Computed values

We ran transition-state theory on rev-vdW-DF2//r²SCAN+rVV10 on (1-ethyl-1,4-cyclohexadiene)(ethylbenzene)ruthenium adsorbed on a full inhibitor layer of 3-hexyne (bound by hexyne → C6H9* + ½ H2; 2.8 per nm²), less one molecule per cell, on clean TiN(100) (1.78 nm² supercell) (remark: not checked against measurements; with estimated vibrations) and found that its Arrhenius activation energy of molecular desorption at 250 °C is 0.74 eV, its log10[k_des,mol (s⁻¹)] at 150 °C is 10.2, its log10[k_des,mol (s⁻¹)] at 250 °C is 11.9 and its log10[k_des,mol (s⁻¹)] at 350 °C is 13.0.

We ran transition-state theory on r²SCAN+rVV10 on pentanenitrile adsorbed on bare (111) face of copper (0.88 nm² supercell) and found that its Arrhenius activation energy of molecular desorption at 250 °C is 0.85 eV, its log10 of the frequency factor for molecular desorption in s⁻¹ at 250 °C is 17.1, its log10[k_des,mol (s⁻¹)] at 150 °C is 6.9, its log10[k_des,mol (s⁻¹)] at 250 °C is 8.9, its log10[k_des,mol (s⁻¹)] at 350 °C is 10.2 and its log10[k_des,mol (s⁻¹)] at 450 °C is 11.1.

We ran transition-state theory on optB88-vdW//r²SCAN+rVV10 on tetrakis(dimethylamido)zirconium adsorbed on amorphous Al₂O₃ film surface with an areal OH density of 7.2/nm² (1.11 nm² supercell) (remark: not checked against measurements; crowded by its periodic images; includes a surface proton's move; one patch of a glass that a learned potential made; the slab has a lower form) and found that its Arrhenius activation energy of molecular desorption at 250 °C is 2.07 eV, its log10[k_des,mol (s⁻¹)] at 150 °C is -0.8, its log10[k_des,mol (s⁻¹)] at 250 °C is 3.9, its log10[k_des,mol (s⁻¹)] at 350 °C is 7.1 and its log10[k_des,mol (s⁻¹)] at 450 °C is 9.4.

When (dimethylamino)trimethylsilane adsorbed on hydroxylated monoclinic HfO2(-111), with 2.3 terminal OH and 2.3 bridging OH per nm² (1.31 nm² cell) is calculated with transition-state theory on rev-vdW-DF2//r²SCAN+rVV10 (remark: not checked against measurements), the Arrhenius activation energy of molecular desorption at 250 °C is 0.84 eV, the log10[k_des,mol (s⁻¹)] at 150 °C is 9.9, the log10[k_des,mol (s⁻¹)] at 250 °C is 11.8 and the log10[k_des,mol (s⁻¹)] at 350 °C is 13.1.

When tricarbonyl(cycloheptatriene)molybdenum adsorbed on a full inhibitor layer of trimethoxy(propyl)silane (bound by Si(nPr)(OMe)3 → SiC5H13O2* + CH2O* + ½ H2; 2.0 per nm²) on bare (110) face of molybdenum (1.54 nm² supercell) is calculated with transition-state theory on rev-vdW-DF2//r²SCAN+rVV10 (remark: not checked against measurements; it binds more strongly between the inhibitors; with estimated vibrations), the Arrhenius activation energy of molecular desorption at 250 °C is 0.54 eV, the log10[k_des,mol (s⁻¹)] at 150 °C is 11.4 and the log10[k_des,mol (s⁻¹)] at 250 °C is 12.7.

When tricarbonyl(trimethylenemethane)ruthenium adsorbed on a full inhibitor layer of acetylacetone (enol) (bound by Hacac + OH* → C5H7O2* + H2O; 2.8 per nm²), less one molecule per cell, on Cu2O(100) with 5.6 bridging OH per nm² (a model of copper's native oxide) (1.43 nm² cell) is calculated with transition-state theory on optB88-vdW//r²SCAN+rVV10 (remark: not checked against measurements; with estimated vibrations), the Arrhenius activation energy of molecular desorption at 250 °C is 0.69 eV, the log10[k_des,mol (s⁻¹)] at 150 °C is 9.3, the log10[k_des,mol (s⁻¹)] at 250 °C is 10.9 and the log10[k_des,mol (s⁻¹)] at 350 °C is 12.0.

When Mo(C6H6)2 adsorbed on bare (110) face of tungsten (1.13 nm² supercell) is calculated with transition-state theory on rev-vdW-DF2//r²SCAN+rVV10 (remark: this method missed its lab check on desorption; a structure isn't fully relaxed; crowded by its periodic images; the adsorbed molecule has a nearly broken bond), the Arrhenius activation energy of molecular desorption at 250 °C is 4.70 eV, the log10[k_des,mol (s⁻¹)] at 150 °C is -36.8, the log10[k_des,mol (s⁻¹)] at 250 °C is -26.0, the log10[k_des,mol (s⁻¹)] at 350 °C is -18.8 and the log10[k_des,mol (s⁻¹)] at 450 °C is -13.6.

When tricarbonyl(trimethylenemethane)ruthenium adsorbed on a full inhibitor layer of acetic acid (bound by AcOH + OH* → C2H3O2* + H2O; 3.4 per nm²) on amorphous SiO₂ film surface with an areal OH density of 4.1/nm² (1.45 nm² supercell) is calculated with transition-state theory on r²SCAN+rVV10 (remark: not checked against measurements; one patch of a glass that a learned potential made; the slab has a lower form; with estimated vibrations), the Arrhenius activation energy of molecular desorption at 250 °C is 0.50 eV, the log10 of the frequency factor for molecular desorption in s⁻¹ at 250 °C is 17.6, the log10[k_des,mol (s⁻¹)] at 150 °C is 11.6 and the log10[k_des,mol (s⁻¹)] at 250 °C is 12.8.

We ran transition-state theory on optB88-vdW//r²SCAN+rVV10 on tricarbonyl(trimethylenemethane)ruthenium adsorbed on a full inhibitor layer of butylphosphonic acid (bound by BuPO3H2 + OH* → PC4H10O3* + H2O; 1.4 per nm²), less one molecule per cell, on amorphous WO₃, OH coverage 4.1 nm⁻² (native WOx model) (1.46 nm² supercell) (remark: not checked against measurements; one patch of a glass that a learned potential made; with estimated vibrations) and found that its Arrhenius activation energy of molecular desorption at 250 °C is 0.80 eV, its log10[k_des,mol (s⁻¹)] at 150 °C is 8.0, its log10[k_des,mol (s⁻¹)] at 250 °C is 9.9 and its log10[k_des,mol (s⁻¹)] at 350 °C is 11.1.

We ran transition-state theory on r²SCAN+rVV10 on MoOF4 adsorbed on a full inhibitor layer of acetylacetone (enol) (bound by Hacac + NH2* → C5H7O2* + NH3; 3.4 per nm²) on amorphous Si₃N₄ surface with 4.3 NH₂ nm⁻² and 4.3 NH nm⁻² (1.16 nm² supercell) (remark: not checked against measurements; one patch of a glass that a learned potential made; the slab has a lower form; with estimated vibrations) and found that its Arrhenius activation energy of molecular desorption at 400 °C is 1.21 eV, its log10 of the frequency factor for molecular desorption in s⁻¹ at 400 °C is 15.9, its log10[k_des,mol (s⁻¹)] at 250 °C is 4.2, its log10[k_des,mol (s⁻¹)] at 400 °C is 6.8 and its log10[k_des,mol (s⁻¹)] at 550 °C is 8.5.

We ran transition-state theory on optB88-vdW//r²SCAN+rVV10 on tricarbonyl(trimethylenemethane)ruthenium adsorbed on a full inhibitor layer of acetylacetone (enol) (bound by Hacac + OH* → C5H7O2* + H2O; 3.0 per nm²), less one molecule per cell, on hydroxylated monoclinic ZrO2(-111), with 4.5 bridging OH per nm² (1.33 nm² cell) (remark: not checked against measurements; the reference layer relaxed to a lower form; with estimated vibrations) and found that its Arrhenius activation energy of molecular desorption at 250 °C is 0.65 eV, its log10[k_des,mol (s⁻¹)] at 150 °C is 9.8, its log10[k_des,mol (s⁻¹)] at 250 °C is 11.3 and its log10[k_des,mol (s⁻¹)] at 350 °C is 12.3.

We ran transition-state theory on r²SCAN+rVV10 on (ethylcyclopentadienyl)(pyrrolyl)ruthenium adsorbed on a full inhibitor layer of butanethiol (bound by BuSH → C4H9S* + ½ H2; 5.7 per nm²), less one molecule per cell, on bare (0001) face of ruthenium (1.57 nm² supercell) (remark: not checked against measurements; with estimated vibrations) and found that its Arrhenius activation energy of molecular desorption at 250 °C is 0.53 eV, its log10 of the frequency factor for molecular desorption in s⁻¹ at 250 °C is 18.0, its log10[k_des,mol (s⁻¹)] at 150 °C is 11.6 and its log10[k_des,mol (s⁻¹)] at 250 °C is 12.8.

We ran transition-state theory on r²SCAN+rVV10 on bis(2,4-dimethylpentadienyl)ruthenium adsorbed on AlN(0001) with every outermost Al atom capped, 75% by NH₂ and 25% by NH₃ (1.00 nm² supercell) (remark: not checked against measurements; the polar slab has an unscreened field) and found that its Arrhenius activation energy of molecular desorption at 250 °C is 0.63 eV, its log10 of the frequency factor for molecular desorption in s⁻¹ at 250 °C is 17.4, its log10[k_des,mol (s⁻¹)] at 150 °C is 9.9, its log10[k_des,mol (s⁻¹)] at 250 °C is 11.3, its log10[k_des,mol (s⁻¹)] at 350 °C is 12.3 and its log10[k_des,mol (s⁻¹)] at 450 °C is 13.0.